crystal	space group	system	functional	remark	result
tetragonal InLa$_2$Sr	P4/mmm	-	HISS+SOC	without LO-TO splitting	highest zone-center phonon 111 cm-1
trigonal MoReS$_3$Te	P3m1	-	DFT-LDA	-	density of states within about 0.2 eV of the Fermi level 0.348 states/eV per atom
rhombohedral Ba$_2$Mn$_2$O$_8$Sr	R-3m	-1.5% biaxial strain in the (0001) plane	HSE06 hybrid DFT	-	lowest optical phonon at the zone centre (negative if imaginary) -52.32 cm⁻¹
cubic Ba$_2$H$_6$Mg	Fm-3m	-	DD-RSH-CAM	-	calculated smallest direct gap 4.120 eV
rhombohedral ordered Sr$_{0.5}$Ca$_{1.5}$Ag$_3$In	R3m	-	r2SCAN+SOC	-	formation energy -0.33 eV/atom
orthorhombic AlCuNi	Imm2	-	DFT (PBEsol)	-	resistivity at 300 K 7.2 μΩ cm
cubic AlNiP	F-43m	-	RPA@r2SCAN	-	formation energy -0.50 eV/atom
LaNi2Ga	R-3m	-	DFT (PBEsol)	without LO-TO splitting	highest zone-center phonon 250 cm-1
B2Cl3I3	P-6	at 0.5 GPa	optPBE-vdW	-	lowest optical phonon at the zone centre (negative if imaginary) 34.23 cm⁻¹
purple plague (Al$_2$Au)	Fm-3m	-	PET-OMat-S (machine-learned potential)	-	lowest optical phonon at the zone centre (negative if imaginary) 202.9 cm⁻¹
half-Heusler ScPtSb	F-43m	-2% biaxial strain in the (110) plane	r2SCAN meta-GGA	-	volume 20.9 Å³/atom
K2C4N4IBr	C2/m	-	r2SCAN meta-GGA	doubtful	hole mass (harmonic mean over directions) 1.887 m_e